Simulation summary

TM predicts that neutral Cr on the Mn site in Mn₂Cr₃GaS₈ (space group R3̄m, #166) (28 atoms per supercell, pure elements as reference) (remark: doubtful: it includes the strain energy of another functional's geometry) has an E_f of 0.9 eV.
GGA-PBEsol gives a neutral vacancy on the C sublattice (site 2 of 2) in Si₇C₃ (space group I4̄m2, #119) (C-rich case, periodic cell with 50 atoms) an E_f of 3.4 eV.
r²SCAN gives a neutral U vacancy in Cs2UO2Cl4 (space group C2/m) (36-atom cell, from the pure elements) (remark: doubtful: it includes the strain energy of another functional's geometry) an E_f of 16.2 eV.
r2SCAN+D3(BJ) predicts that a neutral Ge interstitial in La₂Al₂Ge (space group Cmcm, #63) (30 atoms per supercell, pure elements as reference) (remark: doubtful: it includes the strain energy of another functional's geometry) has an E_f of 1.7 eV.
MACE-MPA-0 (machine-learned potential) predicts that a neutral vacancy on the Te sublattice in ordered MgS₀.₅Te₀.₅ (space group R3m, #160) (64 atoms per supercell, pure elements as reference) has an E_f of 3.0 eV.
PET-OMat-S (machine-learned potential) predicts that a neutral Au vacancy (site 1 of 2) in PtAu2Zn (space group I-4m2) (32-atom cell, from the pure elements) has an E_f of 0.8 eV.
HSE06 gives neutral In on the Rh site in RhIn₂ (space group I4/mcm, #140) (Rh-rich case, periodic cell with 24 atoms) (remark: doubtful: it includes the strain energy of another functional's geometry) an E_f of 3.2 eV.
HSE06 predicts that neutral C on the N site (next to 6 Hf) in Hf₃Zr₂CN₄ (space group C2/m, #12) (30 atoms per supercell, pure elements as reference) (remark: doubtful: it includes the strain energy of another functional's geometry) has an E_f of 0.9 eV.